Simulation summary

formula  space group  case  experiment  functional  remark  result
Mo4TaTi  P2/m, No. 10  +1.5% biaxial strain in the (001) plane  -  PBE  -  density of states within about 0.2 eV of the Fermi level 0.801 states/eV per atom; energy relative to the unstrained cell 6.672 meV/atom; mean in-plane stress, positive in tension 4.596 GPa
PtZnAl4  I422  -  -  PBE  -  density of states within about 0.2 eV of the Fermi level 0.349 states/eV per atom
GeNbSiTi  Pmmm, No. 47  -  -  PBEsol  -  density of states within about 0.2 eV of the Fermi level 0.609 states/eV per atom; mean Fermi velocity 4.607 10⁵ m/s
Ti2WN3  Immm  -  -  LDA  -  density of states within about 0.2 eV of the Fermi level 0.443 states/eV per atom
PtTe4V  C2/m, No. 12  -  -  PBE+D3(BJ)  -  density of states within about 0.2 eV of the Fermi level 0.543 states/eV per atom; spin polarisation near the Fermi level 43.59 %; largest spin moment on one atom 1.442 μB
CN2Ta2W  Amm2, No. 38  -1.5% uniaxial strain along [010]  -  r²SCAN+rVV10  -  density of states within about 0.2 eV of the Fermi level 0.121 states/eV per atom; energy relative to the unstrained cell 3.902 meV/atom; uniaxial stress, positive in tension -7.211 GPa
RhO2  -  sheet  -  rVV10  -  density of states within about 0.2 eV of the Fermi level 0.964 states/eV per atom
Li4In2SbAs  P4/mmm  -  -  revPBE  doubtful  density of states within about 0.2 eV of the Fermi level 0.274 states/eV per atom
Ba2O6RuSn  P4/mmm, No. 123  -  -  PBE  not the ground state  density of states within about 0.2 eV of the Fermi level 0.322 states/eV per atom
MnTe  P63/mmc, No. 194  -  -  PBEsol  doubtful  density of states within about 0.2 eV of the Fermi level 0.347 states/eV per atom
CHf2MoN2  Imm2, No. 44  -  -  PW91  -  density of states within about 0.2 eV of the Fermi level 0.392 states/eV per atom
Ni3Te8V  -  two-dimensional crystal  -  LDA  not the ground state  density of states within about 0.2 eV of the Fermi level 0.687 states/eV per atom; spin polarisation near the Fermi level 4.65 %; largest spin moment on one atom 0.467 μB
NaCl-type PSn  -  -  -  r²SCAN  -  density of states within about 0.2 eV of the Fermi level 0.308 states/eV per atom
BFeNi  Ima2, No. 46  +2.4% uniaxial strain along [010]  -  WC  -  density of states within about 0.2 eV of the Fermi level 0.797 states/eV per atom; spin polarisation near the Fermi level -33.37 %; largest spin moment on one atom 1.849 μB
B3N4Sc  Pmm2, No. 25  -  -  PBE+D3(BJ)  -  density of states within about 0.2 eV of the Fermi level 0.140 states/eV per atom
GaN  P-6m2, No. 187  -  -  PBEsol  -  density of states within about 0.2 eV of the Fermi level 0.278 states/eV per atom; mean Fermi velocity 4.991 10⁵ m/s; energy relative to the wurtzite structure 831.8 meV/atom
AsSb  Cmc21, No. 36  -  -  rev-vdW-DF2  doubtful  density of states within about 0.2 eV of the Fermi level 0.101 states/eV per atom
tetragonal BaNi2As2  I4/mmm  +3% uniaxial strain along [001]  -  PBE  -  density of states within about 0.2 eV of the Fermi level 0.795 states/eV per atom
AgAu2  Immm, No. 71  -1.5% biaxial strain in the (001) plane  -  TPSS  -  density of states within about 0.2 eV of the Fermi level 0.262 states/eV per atom; mean Fermi velocity 12.29 10⁵ m/s
CoFe  Pm-3m, No. 221  -  ordered moment = 2.8 μB (for Fe, ordered alloy, approximate, neutron diffraction and magnetization)  PBE  -  density of states within about 0.2 eV of the Fermi level 0.813 states/eV per atom; spin polarisation near the Fermi level -68.33 %; largest spin moment on one atom 2.638 μB
TiN  P63/mmc  -2% uniaxial strain along [11-20]  -  PBEsol  -  density of states within about 0.2 eV of the Fermi level 0.577 states/eV per atom; energy relative to the unstrained cell 5.758 meV/atom; uniaxial stress, positive in tension -9.359 GPa
SiGe  Iba2  +1.2% biaxial strain in the (001) plane  -  PBE  doubtful  density of states within about 0.2 eV of the Fermi level 0.127 states/eV per atom
CoSi  F-43m  -  -  WC  -  density of states within about 0.2 eV of the Fermi level 0.518 states/eV per atom; mean Fermi velocity 5.611 10⁵ m/s
CHfN2Ti2  I4/mmm, No. 139  -4.5% uniaxial strain along [001]  -  PBE  -  density of states within about 0.2 eV of the Fermi level 0.347 states/eV per atom
AuInSn  I4mm, No. 107  on the lattice of CuInSn  -  PBE+D3(BJ)  doubtful  density of states within about 0.2 eV of the Fermi level 0.438 states/eV per atom; mean Fermi velocity 11.02 10⁵ m/s
Fe2CoNi  P4/mmm  +1% uniaxial strain along [001], other dimensions held  -  PBE  -  density of states within about 0.2 eV of the Fermi level 1.147 states/eV per atom; mean Fermi velocity 2.376 10⁵ m/s; spin polarisation near the Fermi level -75.31 %; largest spin moment on one atom 2.670 μB
MoSe2Te2Ti  P-6m2, No. 187  +1.6% biaxial strain in the (0001) plane, other dimensions held  -  vdW-DF  -  density of states within about 0.2 eV of the Fermi level 0.387 states/eV per atom
Ge4Ni3Pt  Cmmm, No. 65  at 4 GPa  -  PBEsol  -  density of states within about 0.2 eV of the Fermi level 0.471 states/eV per atom
ClY  -  two-dimensional crystal  -  WC  -  density of states within about 0.2 eV of the Fermi level 1.604 states/eV per atom
D023-ZrGa3  I4/mmm  -  -  PBEsol  -  density of states within about 0.2 eV of the Fermi level 0.234 states/eV per atom
Mo5W2  C2/m, No. 12  -1% uniaxial strain along [001]  -  WC  -  density of states within about 0.2 eV of the Fermi level 0.568 states/eV per atom; energy relative to the unstrained cell 1.654 meV/atom; uniaxial stress, positive in tension -3.466 GPa
ordered Ba0.5Sr0.5Si2  P2/m, No. 10  +0.75% biaxial strain in the (010) plane  -  PBEsol  -  density of states within about 0.2 eV of the Fermi level 0.273 states/eV per atom; energy relative to the unstrained cell 0.814 meV/atom; mean in-plane stress, positive in tension 0.818 GPa